First-principles data

formula, space group, system, theory, remark, strong-absorption edge at α = 10 × 10⁴ cm⁻¹ [eV], optical reflectance for 589 nm light [%], RI at 589 nm, extinction coefficient at 589 nm, RI at 193 nm, extinction coefficient at 193 nm, expt.
CH4, "I-43m, No. 217", -, r2SCAN0, -, 10.79, 2.537, 1.379, 0.000, 1.443, 0.000, -
AgBC4N4, "P-43m, No. 215", -, r2SCAN, -, 4.573, 6.584, 1.690, 0.000, 1.595, 0.006, -
columbite-type SnO2, -, (100) plane strained biaxially by -1.5%, SCAN, -, 4.180, 12.53, 2.096, 0.005, 2.265, 0.541, "unstrained SnO2 (tetragonal, P42/mnm): refractive index = 1.997 (293 K)"
Cd2Pb3S3Se2, "R-3m, No. 166", constrained to the Mg2Pb3S3Se2 lattice, r2SCAN, -, 2.009, 43.12, 4.715, 0.705, 1.147, 1.766, -
AgHgS, "Ima2, No. 46", -, rev-vdW-DF2, -, 1.644, 39.08, 3.715, 1.471, 1.310, 1.673, -
HfOI2, "R3m, No. 160", pressurized to 1.5 GPa, r2SCAN+rVV10, -, 2.965, 24.40, 2.946, 0.125, 2.083, 1.326, -
K2SnBr6, "I4/m, No. 87", -, HSE06, -, 3.778, 9.018, 1.858, 0.000, 2.787, 0.570, -
MgGa2HfN4, "P2/m, No. 10", -, HSE06, -, 4.218, 20.76, 2.674, 0.000, 2.848, 1.486, -
YInCl6, "C2/c, No. 15", -, HLE17, -, 4.621, 8.000, 1.789, 0.000, 1.783, 0.877, -
YScO3, "Pnma, No. 62", -3% [001] uniaxial strain, PBEsol, -, 4.855, 15.19, 2.277, 0.000, 2.534, 1.247, -
Ca3Ga2O6, "I4/mmm, No. 139", +2% [100] uniaxial strain, r2SCAN, -, 4.983, 10.78, 1.978, 0.000, 2.379, 0.513, -
CaHF, "P-43m, No. 215", -, r2SCAN, -, 4.231, 6.933, 1.715, 0.000, 1.996, 0.306, -
Y6ScGaN8, "P2/m, No. 10", -, HSE06, -, 2.295, 26.93, 3.132, 0.272, 2.478, 0.981, -
CaZrPb2O6, "F-43m, No. 216", -, r2SCAN, -, 3.966, 16.90, 2.396, 0.000, 2.192, 1.385, -
AgAuSiSSe2, "P2_1, No. 4", -, HSE06, "doubtful: the cells may differ in a second way, such as a distortion that only some of them made, so their differences needn't come from the stated change", 3.631, 16.49, 2.368, 0.000, 1.926, 1.514, -
H8TiN2F6, "P-3m1, No. 164", pressurized to 2 GPa, r2SCAN+D3(BJ), -, 5.605, 5.609, 1.621, 0.000, 1.525, 1.147, -